Relaxed structures from a DFT study of Cd on Si's site at the perfect 60° dislocation in Si (Fd-3m)

They can include metastable forms and reference structures, such as a clean host or a free molecule. Learned potentials proposed many of the starting structures, and made any amorphous part.

The defect in the dipole's cell (CdSi575), relaxed in r2SCAN:
576
Lattice="18.2425 -18.9558 -1.0481 21.6862 18.9558 0.6063 0 0 15.3992" pbc="T T T"
Si 23.806 -0.406 -0.185
Si 25.947 0.437 -0.189
Si 17.615 -2.761 -0.065
Si 19.831 -16.204 0.012
Si 22.113 -15.407 0.023
Si 20.04 -6.721 0.047
Si 22.248 -5.926 0.042
Si 15.468 -3.599 0.005
Si 22.079 -3.561 -0.041
Si 24.282 -2.745 -0.026
Si 15.527 -15.402 0.077
Si 15.656 -13.06 0.144
Si 22.272 -13.041 0.07
Si 24.542 -12.279 0.108
Si 17.858 -12.239 0.092
Si 17.892 -9.884 0.109
Si 24.577 -9.891 0.102
Si 20.1 -9.083 0.08
Si 13.495 -6.84 0.148
Si 26.802 -6.681 0.105
Si 15.635 -5.953 0.087
Si 28.865 -3.349 0.093
Si 11.298 -3.183 0.142
Si 13.537 -9.16 0.18
Si 26.824 -9.091 0.156
Si 29.017 -5.763 0.151
Cd 31.308 -2.589 0.249
Si 11.339 -9.893 0.35
Si 10.895 -0.934 0.329
Si 9.128 -6.149 0.485
Si 38.813 -0.425 0.513
Si 34.616 0.468 0.529
Si 6.915 -6.794 0.607
Si 9.145 -3.862 0.589
Si 32.385 -0.147 0.586
Si 4.999 -2.751 0.757
Si 35.005 2.791 0.753
Si 30.787 3.811 0.928
Si 33.024 6.754 0.891
Si 5.444 -0.414 0.969
Si 7.717 0.311 1.038
Si 1.16 0.41 0.974
Si 30.812 6.104 1.018
Si 8.406 2.622 1.131
Si 28.598 9.854 1.146
Si 29.051 0.873 1.164
Si 10.844 3.298 1.337
Si 10.842 5.754 1.288
Si 13.093 6.651 1.349
Si 26.441 6.801 1.34
Si 13.084 9.081 1.298
Si 26.4 9.121 1.309
Si 15.383 12.297 1.333
Si 24.307 13.063 1.348
Si 28.632 3.123 1.351
Si 17.673 5.921 1.424
Si 24.294 5.93 1.396
Si 19.886 6.714 1.426
Si 19.835 9.078 1.392
Si 15.337 9.892 1.358
Si 22.048 9.877 1.373
Si 22.099 12.237 1.39
Si 17.666 13.035 1.399
Si 17.84 15.402 1.445
Si 24.468 15.415 1.417
Si 15.618 2.731 1.489
Si 22.304 2.747 1.54
Si 17.826 3.554 1.509
Si 24.456 3.578 1.478
Si 20.128 16.19 1.47
Si 13.971 -0.456 1.672
Si 20.526 -0.412 1.723
Si 16.108 0.392 1.659
Si 22.703 0.404 1.732
Si 27.164 -0.314 1.756
Si 18.74 -3.568 1.877
Si 14.37 -2.807 1.925
Si 20.921 -2.761 1.865
Si 16.547 -16.227 1.983
Si 18.778 -15.395 1.953
Si 18.937 -13.036 2.007
Si 21.172 -12.238 1.998
Si 21.214 -9.872 2.006
Si 16.795 -9.097 2.04
Si 23.449 -9.084 2.018
Si 16.732 -6.744 2.013
Si 23.402 -6.706 1.981
Si 18.914 -5.928 1.965
Si 25.63 -5.888 2.01
Si 12.362 -3.912 2.046
Si 25.467 -3.505 1.958
Si 27.681 -2.64 1.986
Si 14.583 -12.26 2.078
Si 14.612 -9.924 2.103
Si 27.973 -9.905 2.098
Si 30.21 -6.569 2.093
Si 12.433 -6.195 2.125
Si 32.5 -5.77 2.172
Si 10.235 -9.172 2.312
Si 31.166 0.759 2.322
Si 10.229 -6.871 2.37
Si 32.743 -3.352 2.354
Si 35.059 -2.726 2.361
Si 8.128 -2.955 2.548
Si 35.562 -0.4 2.464
Si 37.818 0.394 2.469
Si 5.868 -5.972 2.554
Si 5.944 -3.645 2.65
Si 33.962 3.62 2.691
Si 10.848 -0.901 2.774
Si 31.748 2.975 2.829
Si 34.062 5.951 2.793
Si 2.204 -0.4 2.9
Si 4.491 0.403 2.939
Si 8.571 -0.672 2.958
Si 4.962 2.741 2.996
Si 29.716 6.814 2.991
Si 29.698 9.118 3.043
Si 7.307 3.468 3.059
Si 7.424 5.861 3.09
Si 27.551 6.031 3.249
Si 9.712 6.612 3.19
Si 11.962 9.939 3.199
Si 25.312 9.925 3.227
Si 12.149 2.63 3.317
Si 14.284 5.889 3.295
Si 16.517 6.707 3.334
Si 23.19 6.725 3.319
Si 16.477 9.092 3.289
Si 23.137 9.079 3.292
Si 18.72 9.869 3.316
Si 18.775 12.238 3.321
Si 25.348 12.252 3.259
Si 21.019 13.031 3.326
Si 25.551 2.789 3.423
Si 14.394 3.504 3.377
Si 21.171 3.56 3.445
Si 27.644 3.705 3.38
Si 21.004 5.918 3.358
Si 21.204 15.391 3.384
Si 23.447 16.217 3.371
Si 12.687 0.31 3.5
Si 18.987 2.752 3.456
Si 17.213 -0.42 3.627
Si 19.376 0.404 3.619
Si 23.91 -0.393 3.681
Si 26.082 0.481 3.683
Si 22.069 -3.556 3.821
Si 17.624 -2.764 3.793
Si 24.272 -2.744 3.846
Si 19.839 -16.195 3.867
Si 15.48 -15.426 3.912
Si 22.117 -15.393 3.874
Si 22.278 -13.027 3.921
Si 17.846 -12.25 3.941
Si 20.097 -9.086 3.93
Si 20.039 -6.721 3.896
Si 15.636 -5.955 3.943
Si 22.248 -5.923 3.893
Si 15.479 -3.6 3.851
Si 29.057 -3.303 3.944
Si 11.221 -3.002 3.855
Si 15.637 -13.074 3.983
Si 24.549 -12.262 3.956
Si 17.887 -9.891 3.958
Si 24.591 -9.87 3.95
Si 26.846 -9.067 4.005
Si 26.829 -6.642 3.955
Si 29.08 -5.747 4.009
Si 13.544 -9.183 4.061
Si 13.51 -6.873 4.053
Si 11.338 -9.903 4.207
Si 31.503 -2.603 4.191
Si 32.083 -0.274 4.249
Si 9.137 -6.104 4.322
Si 34.426 0.425 4.337
Si 6.925 -6.767 4.449
Si 9.138 -3.804 4.412
Si 38.839 -0.426 4.381
Si 5.026 -2.755 4.624
Si 34.938 2.746 4.582
Si 1.16 0.419 4.825
Si 30.795 3.809 4.824
Si 33.017 6.746 4.754
Si 5.547 -0.428 4.86
Si 30.8 6.101 4.891
Si 7.889 0.289 4.976
Si 8.439 2.628 4.992
Si 28.601 9.879 4.993
Si 10.85 5.759 5.142
Si 26.427 6.846 5.138
Si 13.085 9.087 5.143
Si 26.396 9.157 5.131
Si 10.86 3.306 5.196
Si 24.295 5.938 5.241
Si 13.098 6.656 5.197
Si 19.836 9.077 5.243
Si 15.336 9.903 5.192
Si 22.051 9.876 5.224
Si 22.102 12.237 5.242
Si 15.379 12.317 5.173
Si 17.669 13.037 5.244
Si 24.315 13.057 5.21
Si 15.608 2.732 5.336
Si 28.714 2.976 5.339
Si 24.444 3.584 5.333
Si 17.67 5.918 5.272
Si 19.885 6.711 5.278
Si 17.883 15.399 5.325
Si 24.484 15.412 5.281
Si 20.157 16.19 5.331
Si 22.295 2.754 5.384
Si 17.822 3.548 5.359
Si 13.838 -0.499 5.495
Si 16.003 0.382 5.493
Si 22.704 0.411 5.548
Si 20.54 -0.412 5.554
Si 18.739 -3.571 5.735
Si 20.917 -2.761 5.721
Si 27.242 -0.321 5.678
Si 16.519 -16.23 5.821
Si 18.761 -15.401 5.799
Si 21.169 -12.24 5.849
Si 23.408 -6.703 5.829
Si 18.92 -5.929 5.817
Si 12.287 -3.741 5.809
Si 25.524 -3.505 5.784
Si 14.37 -2.809 5.762
Si 27.778 -2.64 5.838
Si 18.93 -13.041 5.857
Si 14.598 -12.274 5.933
Si 21.215 -9.871 5.855
Si 27.974 -9.906 5.949
Si 16.799 -9.096 5.891
Si 23.453 -9.083 5.868
Si 16.739 -6.741 5.864
Si 12.384 -6.066 5.942
Si 25.642 -5.887 5.863
Si 14.629 -9.95 5.962
Si 30.223 -6.597 5.961
Si 32.513 -5.846 6.058
Si 32.648 -3.454 6.113
Si 10.238 -9.148 6.155
Si 10.22 -6.846 6.211
Si 35 -2.743 6.183
Si 35.48 -0.408 6.259
Si 37.769 0.389 6.293
Si 31.377 0.672 6.256
Si 5.888 -5.972 6.414
Si 8.193 -2.956 6.421
Si 29.092 0.874 6.415
Si 5.993 -3.64 6.514
Si 34.005 3.628 6.552
Si 34.078 5.953 6.645
Si 2.19 -0.397 6.735
Si 31.817 2.947 6.674
Si 4.455 0.415 6.75
Si 4.963 2.748 6.838
Si 29.703 6.85 6.842
Si 8.774 -0.731 6.915
Si 7.307 3.483 6.9
Si 7.423 5.87 6.935
Si 29.699 9.147 6.893
Si 9.71 6.614 7.038
Si 27.57 3.882 7.148
Si 14.28 5.882 7.145
Si 27.5 6.164 7.069
Si 16.473 9.092 7.131
Si 23.144 9.08 7.143
Si 11.962 9.922 7.054
Si 25.331 9.901 7.09
Si 25.368 12.238 7.116
Si 12.152 2.599 7.176
Si 14.391 3.494 7.23
Si 21.013 5.917 7.209
Si 16.512 6.705 7.177
Si 23.2 6.727 7.171
Si 18.717 9.866 7.163
Si 18.77 12.234 7.172
Si 21.015 13.026 7.175
Si 21.209 15.385 7.243
Si 23.441 16.221 7.218
Si 18.99 2.751 7.304
Si 25.554 2.788 7.26
Si 21.176 3.557 7.299
Si 17.21 -0.415 7.441
Si 12.75 0.283 7.424
Si 19.386 0.403 7.447
Si 23.814 -0.402 7.514
Si 25.956 0.439 7.508
Si 17.606 -2.759 7.636
Si 19.831 -16.201 7.713
Si 22.116 -15.402 7.723
Si 20.041 -6.722 7.747
Si 22.251 -5.924 7.742
Si 15.462 -3.597 7.706
Si 22.092 -3.559 7.659
Si 24.302 -2.74 7.676
Si 15.489 -15.433 7.774
Si 15.64 -13.082 7.842
Si 22.277 -13.033 7.771
Si 17.845 -12.251 7.792
Si 24.55 -12.268 7.808
Si 17.888 -9.891 7.808
Si 24.592 -9.872 7.802
Si 20.098 -9.086 7.78
Si 13.495 -6.836 7.848
Si 26.836 -6.643 7.809
Si 15.633 -5.951 7.787
Si 29.085 -3.3 7.822
Si 11.298 -3.183 7.843
Si 13.538 -9.154 7.88
Si 26.848 -9.069 7.857
Si 29.091 -5.752 7.868
Si 31.535 -2.63 8.025
Si 10.895 -0.934 8.031
Si 11.34 -9.885 8.051
Si 9.128 -6.148 8.188
Si 38.811 -0.424 8.216
Si 32.235 -0.327 8.166
Si 34.511 0.399 8.225
Si 6.917 -6.797 8.315
Si 9.145 -3.861 8.29
Si 34.957 2.732 8.439
Si 5.009 -2.752 8.456
Si 30.792 3.836 8.631
Si 33.025 6.766 8.592
Si 5.449 -0.415 8.67
Si 7.72 0.31 8.738
Si 1.16 0.411 8.675
Si 30.812 6.12 8.723
Si 8.407 2.621 8.831
Si 29.045 0.9 8.864
Si 28.6 9.851 8.86
Si 10.844 3.296 9.037
Si 10.842 5.751 8.988
Si 13.094 6.644 9.048
Si 26.44 6.806 9.048
Si 13.085 9.071 8.997
Si 26.399 9.125 9.015
Si 15.389 12.265 9.04
Si 24.309 13.06 9.048
Si 28.637 3.149 9.051
Si 17.673 5.919 9.115
Si 24.294 5.931 9.099
Si 19.886 6.713 9.124
Si 19.836 9.076 9.09
Si 15.342 9.871 9.051
Si 22.05 9.874 9.072
Si 22.101 12.233 9.089
Si 17.665 13.027 9.098
Si 24.48 15.412 9.117
Si 15.618 2.731 9.188
Si 22.304 2.748 9.241
Si 17.825 3.552 9.204
Si 24.457 3.578 9.181
Si 17.844 15.396 9.157
Si 20.133 16.189 9.171
Si 13.971 -0.456 9.372
Si 20.526 -0.411 9.42
Si 16.107 0.393 9.358
Si 22.704 0.405 9.429
Si 27.174 -0.301 9.458
Si 18.764 -15.401 9.649
Si 18.735 -3.569 9.571
Si 25.528 -3.498 9.632
Si 14.367 -2.808 9.626
Si 20.915 -2.761 9.554
Si 16.528 -16.24 9.676
Si 18.932 -13.04 9.705
Si 21.17 -12.238 9.696
Si 21.217 -9.871 9.704
Si 16.791 -9.1 9.738
Si 23.454 -9.08 9.717
Si 16.729 -6.747 9.711
Si 23.41 -6.7 9.677
Si 18.911 -5.929 9.663
Si 25.644 -5.882 9.711
Si 12.359 -3.913 9.748
Si 27.776 -2.614 9.692
Si 14.578 -12.266 9.774
Si 14.609 -9.93 9.8
Si 27.972 -9.916 9.801
Si 30.224 -6.614 9.817
Si 12.432 -6.196 9.826
Si 32.518 -5.882 9.914
Si 32.64 -3.497 9.934
Si 10.236 -9.173 10.015
Si 34.994 -2.764 10.04
Si 31.169 0.695 9.994
Si 10.228 -6.872 10.073
Si 35.513 -0.434 10.14
Si 37.782 0.379 10.158
Si 5.867 -5.971 10.258
Si 8.13 -2.956 10.251
Si 5.946 -3.644 10.353
Si 33.96 3.609 10.381
Si 10.849 -0.902 10.476
Si 31.761 2.914 10.487
Si 34.059 5.938 10.485
Si 2.206 -0.401 10.598
Si 4.491 0.403 10.637
Si 8.573 -0.673 10.659
Si 4.962 2.741 10.694
Si 29.724 6.794 10.707
Si 7.306 3.466 10.758
Si 7.422 5.858 10.789
Si 29.704 9.103 10.757
Si 9.709 6.604 10.889
Si 11.96 9.909 10.905
Si 25.31 9.926 10.931
Si 12.149 2.628 11.017
Si 14.284 5.884 10.995
Si 27.552 6.027 10.956
Si 16.521 6.691 11.027
Si 23.188 6.724 11.02
Si 16.484 9.067 10.983
Si 23.136 9.079 10.993
Si 18.721 9.862 11.013
Si 18.776 12.231 11.022
Si 25.347 12.253 10.961
Si 21.02 13.027 11.022
Si 25.555 2.786 11.124
Si 14.393 3.501 11.077
Si 21.169 3.559 11.144
Si 27.651 3.7 11.088
Si 21.002 5.918 11.058
Si 21.216 15.387 11.078
Si 23.455 16.216 11.065
Si 12.688 0.308 11.201
Si 18.985 2.753 11.154
Si 17.213 -0.421 11.325
Si 19.375 0.405 11.317
Si 23.908 -0.394 11.376
Si 26.08 0.478 11.387
Si 15.479 -3.603 11.55
Si 22.071 -3.558 11.495
Si 17.623 -2.766 11.49
Si 24.275 -2.746 11.51
Si 19.833 -16.198 11.561
Si 15.472 -15.435 11.61
Si 22.113 -15.396 11.57
Si 22.275 -13.03 11.618
Si 17.841 -12.255 11.639
Si 24.589 -9.874 11.65
Si 20.094 -9.088 11.627
Si 20.037 -6.724 11.591
Si 15.634 -5.959 11.642
Si 22.246 -5.925 11.586
Si 11.22 -3.003 11.558
Si 15.632 -13.082 11.679
Si 24.547 -12.266 11.654
Si 17.884 -9.895 11.655
Si 26.843 -9.073 11.705
Si 26.827 -6.649 11.657
Si 29.079 -5.761 11.713
Si 29.066 -3.315 11.676
Si 13.541 -9.191 11.759
Si 13.508 -6.88 11.752
Si 31.529 -2.683 11.844
Si 11.336 -9.917 11.907
Si 32.088 -0.349 11.918
Si 9.136 -6.104 12.024
Si 34.419 0.403 12.031
Si 9.138 -3.804 12.115
Si 38.826 -0.432 12.065
Si 6.925 -6.769 12.151
Si 5.024 -2.752 12.324
Si 34.93 2.726 12.268
Si 33.017 6.727 12.449
Si 1.149 0.417 12.517
Si 30.822 3.715 12.514
Si 5.546 -0.426 12.559
Si 30.817 6.03 12.597
Si 7.887 0.288 12.675
Si 8.438 2.626 12.691
Si 28.602 9.877 12.695
Si 10.847 5.752 12.842
Si 26.427 6.842 12.841
Si 26.396 9.154 12.833
Si 10.858 3.302 12.895
Si 24.294 5.937 12.941
Si 13.095 6.644 12.9
Si 13.085 9.069 12.851
Si 19.834 9.076 12.944
Si 15.348 9.851 12.894
Si 22.048 9.877 12.924
Si 15.395 12.233 12.887
Si 22.1 12.237 12.943
Si 17.666 13.019 12.946
Si 24.312 13.059 12.91
Si 15.607 2.73 13.037
Si 28.726 2.932 13.041
Si 24.443 3.582 13.032
Si 17.669 5.916 12.975
Si 19.884 6.71 12.979
Si 17.872 15.386 12.995
Si 24.483 15.414 12.981
Si 20.148 16.182 13.006
Si 22.294 2.752 13.083
Si 17.821 3.547 13.06
Si 13.839 -0.502 13.195
Si 16.004 0.38 13.193
Si 22.702 0.408 13.247
Si 20.538 -0.413 13.252
Si 18.744 -3.573 13.428
Si 20.923 -2.762 13.409
Si 27.218 -0.348 13.381
Si 16.519 -16.234 13.517
Si 18.76 -15.405 13.496
Si 21.166 -12.245 13.546
Si 23.395 -6.714 13.525
Si 18.92 -5.932 13.514
Si 12.29 -3.745 13.51
Si 25.462 -3.521 13.454
Si 14.372 -2.812 13.462
Si 27.682 -2.679 13.518
Si 18.928 -13.044 13.554
Si 14.593 -12.288 13.631
Si 21.209 -9.877 13.553
Si 16.796 -9.101 13.589
Si 23.445 -9.092 13.566
Si 16.738 -6.746 13.562
Si 12.384 -6.071 13.641
Si 25.622 -5.901 13.558
Si 14.624 -9.96 13.66
Si 27.971 -9.911 13.651
Si 30.22 -6.591 13.67
Si 32.528 -5.861 13.727
Si 32.698 -3.497 13.731
Si 10.239 -9.156 13.853
Si 10.22 -6.852 13.91
Si 35.006 -2.766 13.851
Si 35.487 -0.428 13.945
Si 37.769 0.382 13.986
Si 31.37 0.532 13.963
Si 5.884 -5.966 14.111
Si 8.189 -2.955 14.122
Si 29.089 0.82 14.124
Si 5.988 -3.635 14.214
Si 33.997 3.595 14.248
Si 34.07 5.93 14.345
Si 2.182 -0.397 14.429
Si 4.449 0.415 14.447
Si 31.826 2.851 14.407
Si 4.959 2.746 14.536
Si 29.711 6.824 14.53
Si 8.773 -0.73 14.616
Si 7.305 3.481 14.598
Si 7.42 5.867 14.634
Si 29.703 9.129 14.585
Si 9.709 6.612 14.737
Si 27.578 3.859 14.841
Si 14.28 5.879 14.849
Si 27.506 6.145 14.763
Si 16.475 9.082 14.844
Si 23.141 9.081 14.843
Si 11.959 9.926 14.753
Si 25.328 9.902 14.789
Si 25.365 12.24 14.815
Si 12.151 2.598 14.876
Si 14.39 3.492 14.931
Si 21.011 5.916 14.909
Si 16.513 6.7 14.887
Si 23.197 6.727 14.87
Si 18.716 9.865 14.866
Si 18.77 12.233 14.873
Si 21.012 13.028 14.875
Si 21.194 15.388 14.932
Si 23.43 16.222 14.914
Si 18.989 2.751 15.006
Si 25.553 2.784 14.957
Si 21.175 3.556 14.998
Si 17.212 -0.417 15.141
Si 12.75 0.282 15.123
Si 19.387 0.402 15.149
